(110)-oriented ZnAg₂Sc surface (Cmcm), t_film = 10.2 Å
functional: SG4
remark: doubtful: it includes the strain energy of another functional's geometry
surface energy: 1.17 J/m2